Simulation summary

Task: estimate the rev-vdW-DF2//r²SCAN+rVV10 result for Ge(100)-(2×1), with one Cl on each dimer atom, after adsorbing 0.8 O per nm² (1.28 nm² cell) (remark: a rebuilt layer, which a real surface needn't reach; r2SCAN+rVV10 missed its lab check on level shifts).
Answer: shift of the vacuum level from the unmodified surface (against the potential deep in the slab) 0.06 eV

Q: What does rev-vdW-DF2//r²SCAN+rVV10 give for initially clean GaAs(110) after adsorption of 17.7 O atoms per nm² (1.35 nm² supercell) (remark: a rebuilt layer, which a real surface needn't reach; r2SCAN+rVV10 missed its lab check on level shifts)?
A: The shift of the vacuum level from the unmodified surface (against the potential deep in the slab) is 0.21 eV.

Task: estimate the RPBE//r²SCAN+rVV10 result for hydroxylated monoclinic ZrO₂(001) with a bridging OH coverage of 7.5 per nm², in which 5.6 OH per nm² have been replaced by F (1.07 nm² supercell).
Answer: shift of the vacuum level from the unmodified surface (against the potential deep in the slab) 0.83 eV

Q: What does r²SCAN+rVV10 give for an originally bare rutile-type GeO₂(110) slab with 0.9 O nm⁻² removed and 2 F added in place of each (1.07 nm² supercell) (remark: sensitive to the slab's thickness)?
A: The shift of the vacuum level from the unmodified surface (against the potential deep in the slab) is 0.24 eV.

Q: What does RPBE//r²SCAN+rVV10 give for a rearranged configuration of a-SiO₂ with free surface OH after HCl adsorption at 5.5 molecules/nm² (1.45 nm² supercell) (remark: a rebuilt layer, which a real surface needn't reach; one patch of a glass that a learned potential made)?
A: The shift of the vacuum level from the unmodified surface (against the potential deep in the slab) is 0.79 eV.

Q: What does RPBE//r²SCAN+rVV10 give for bromine-modified α-Al₂O₃(1-102) (4.1 O/nm² of the bare surface replaced, each by 2 Br) (1.22 nm² supercell) (remark: a rebuilt layer, which a real surface needn't reach)?
A: The shift of the vacuum level from the unmodified surface (against the potential deep in the slab) is 1.60 eV.

Task: estimate the r²SCAN+rVV10 result for GaN(0001), with three F for every four top Ga atoms, after adsorbing 1.0 HF per nm² (1.05 nm² cell) (remark: the polar slab has an unscreened field).
Answer: shift of the vacuum level from the unmodified surface (against the potential deep in the slab) -0.64 eV

Task: estimate the RPBE//r²SCAN+rVV10 result for I-covered Si(100) at 1.7 I atoms/nm², starting from the clean p(2×2) buckled-dimer surface (1.18 nm² supercell) (remark: r2SCAN+rVV10 missed its lab check on level shifts).
Answer: shift of the vacuum level from the unmodified surface (against the potential deep in the slab) 0.12 eV

Q: What does RPBE//r²SCAN+rVV10 give for initially bare tetragonal SrTiO3(001), TiO2-ended, after replacing 7.4 O per nm² by S (1.21 nm² supercell) (remark: a rebuilt layer, which a real surface needn't reach)?
A: The shift of the vacuum level from the unmodified surface (against the potential deep in the slab) is 1.23 eV.

Task: estimate the r²SCAN+rVV10 result for initially clean InP(110) after adsorption of 12.2 Br atoms per nm² (1.47 nm² supercell) (remark: a rebuilt layer, which a real surface needn't reach; this method missed its lab check on level shifts).
Answer: shift of the vacuum level from the unmodified surface (against the potential deep in the slab) 1.02 eV

Q: What does HSE06//r²SCAN+rVV10 give for rearranged bare β-Si₃N₄(0001) after hydrogen adsorption to a coverage of 2.7 nm⁻² (1.50 nm² supercell)?
A: The shift of the vacuum level from the unmodified surface (against the potential deep in the slab) is -0.67 eV.

Q: What does rev-vdW-DF2//r²SCAN+rVV10 give for a hydroxyl-terminated MgO(111) slab (13.1 bridging OH/nm²) that has adsorbed 6.6 HCl/nm² (0.92 nm² supercell) (remark: a rebuilt layer, which a real surface needn't reach)?
A: The shift of the vacuum level from the unmodified surface (against the potential deep in the slab) is 3.77 eV.